formula  method  remark  energy of substitutional Zr above the most favourable Zr configuration there [eV]  energy difference between the substitutional Zr–vacancy pair on Mo sites and the most stable state of Zr there [eV]
volume diffusion of Zr in BCC Mo  RPBE  the same calculation in r2SCAN missed its lab check  0.00  2.59